First-principles data

We ran r²SCAN+rVV10 on the band of the O-H stretch of weakly hydrogen-bonded OH bonded to Al (one mode per cell) at the reacting site after the step O-H* + Hf(NMe2)4 → O-Hf(NMe2)3* + HNMe2 on (101̄0) surface of AlN with one OH group bonded to each outermost aluminum and one hydrogen atom to each outermost nitrogen (0.9 nm² supercell) (remark: noisy force constants; the product may have lower forms) and found that its harmonic normal-mode frequency is 3802 cm⁻¹ and its harmonic wavenumber with deuterium substituted for hydrogen is 2768 cm⁻¹.
We ran r2SCAN meta-GGA on a defect pair of the F interstitial and Ge replacing Ga (Fᵢ–Ge_Ga) in GaN (charge 0, Cs symmetry, local vibrational mode: the highest of 8 found about its light atoms, mostly of atoms other than the defect's F) (remark: further local modes may be missing) and found that its mode frequency (harmonic) is 809 cm⁻¹.
When the band of the Ga-O stretch of OH bonded to Ga (the lower in wavenumber of 2 such; one mode per cell) at the reacting site before the step O-H* + O-AlMe2* → (O)2AlMe* + CH4 (earlier: AlMe3 monomer binds at O-H and loses Me as CH4) on amorphous InGaZnO₄ with 6.9 OH/nm² (1.2 nm² supercell) is calculated with r²SCAN+rVV10 (remark: such values missed their lab check in r2SCAN+rVV10; one small patch, and a learned potential made the glass; noisy force constants), the harmonic normal-mode frequency is 620 cm⁻¹.
We ran r²SCAN+rVV10 on the band of the skeletal bend at C bonded to three C and Ru (mixed with the C-C stretch of CH2 bonded to two C; rock of CH3 bonded to C; the higher in wavenumber of 2 such; one mode per cell) at the reacting site after the step O-H* + Ru(EtCp)2 → O-Ru(EtCp)* + EtCpH on (0001)-oriented α-Al₂O₃ with a hydroxylated surface (15.3 bridging OH sites/nm²) (1.4 nm² supercell) (remark: such values missed their lab check in r2SCAN+rVV10; the product may have lower forms) and found that its harmonic normal-mode frequency is 629 cm⁻¹ and its harmonic wavenumber with deuterium substituted for hydrogen is 562 cm⁻¹.
When the band of the umbrella of CH3 bonded to Si (3 modes per cell) at the reacting site before the step O-SiMe3* + WF6 → O-WF5* + SiMe3F (earlier: SiMe3(NMe2) binds at O-H and loses NMe2 as HNMe2) on hydroxylated α-cristobalite SiO₂(101) (single silanols, 4.9 OH/nm²) (1.6 nm² supercell) is calculated with rev-vdW-DF2 (remark: such values missed their lab check in r2SCAN+rVV10), the intensity-weighted mean harmonic frequency is 1243 cm⁻¹.
We ran DFT (PBEsol) on the band of the skeletal bend at C bonded to O and W (mixed with the skeletal bend at W bonded to five C and four Ru; the higher in wavenumber of 2 such; 5 modes per cell) at the reacting site after the step W(CO)6 → W(CO)5* + CO* on bare ruthenium (0001) substrate (1.0 nm² supercell) (remark: such values missed their lab check in r2SCAN+rVV10; the product may have lower forms) and found that its intensity-weighted mean harmonic frequency is 498 cm⁻¹.
We ran DFT (PBEsol) on the band of the bend of IrH bonded to 9 Ir (2 modes per cell) at the reacting site after the step OH* → O* + H* (earlier: OH is adsorbed alone) on bare Ir(111) (1.0 nm² cell) (remark: such values missed their lab check in r2SCAN+rVV10; the product may have lower forms) and found that its intensity-weighted mean harmonic frequency is 388 cm⁻¹.
When the band of the antisymmetric N-H stretch of weakly hydrogen-bonded NH2 bonded to Hf and Si (2 modes per cell) at the reacting site after the step N-HfCl3* + N2H4 → N-HfCl2(NHNH2)* + HCl (earlier: HfCl4 binds at N-H and loses Cl as HCl) on β-Si₃N₄(0001) surface terminated with 6.0 NH₂ and 6.0 NH per nm² (1.5 nm² supercell) is calculated with DFT (PBEsol) (remark: such values missed their lab check in r2SCAN+rVV10; the product may have lower forms), the intensity-weighted mean harmonic frequency is 3437 cm⁻¹.